unmodified copper (111), ordered monolayer of C6H6O (R-OH → RO* + ½ H2, R = phenyl), packing density 3.64 molecules/nm², 1 per supercell by rev-vdW-DF2 -> mean count of surface attachment bonds 2 per molecule, average distance from the adsorbate's O to the surface Cu atoms it is bonded to 2.02 Å